Computed values

Formula & System & Functional & Average Bader charge per Lu atom [e] & Average Bader charge per Zr atom [e] & Average Bader charge per O atom [e] \\
\hline
polar Pca2₁ ZrO$_2$ containing Lu on 6.25% of cation sites together with compensating O-site vacancies on 1.56% of O sites & in-plane lattice fixed to the polar phase's (001) plane at -2% biaxial strain, most stable orientation of this phase, one Zr$_{30}$Lu$_2$O$_{63}$ special quasirandom structure & r2SCAN+rVV10 & 2.20 & 2.69 & -1.35 \\